First-principles data

HfTiS6, sheet by HSE06 (remark: doubtful: it includes the strain energy of another functional's geometry) → ΔE_mix vs. isostructural 2D HfS3 and 2D TiS3 11.84 meV/atom
aluminum antimonide, thin film exposing the (100) face, approximately 14 Å thick, with Bi on the outermost Sb sites by LDA → calculated energy gap 0.00 eV
C49 titanium disilicide(001) surface in Cmcm, #63, film thickness 5.3 Å by r²SCAN → mean density of states in a window of roughly ±0.2 eV centred on EF 0.463 states/eV per atom
half-Heusler LuPtBi in F-43m, (110) surface, 11.5 Å film by PBE → calculated energy gap 0.00 eV
Mg2ZnO3(010) surface in Immm, #71, film thickness 8.5 Å by PBE0@PBE → calculated energy gap 4.81 eV
gallium nitride(10-10) surface, film thickness 8.3 Å by PBEsol → surface energy γ 1.75 J/m²
Lu2CoAl8 in Cmmm, #65, Nb atom occupying a Lu lattice site, 1 of 6 replaced by PBE (remark: doubtful: it includes the strain energy of another functional's geometry) → ΔE_sub 0.63 eV
Li5TlIn(11-20) surface in R3m, #160, film thickness 9.1 Å by WC (remark: doubtful) → mean density of states in a window of roughly ±0.2 eV centred on EF 0.340 states/eV per atom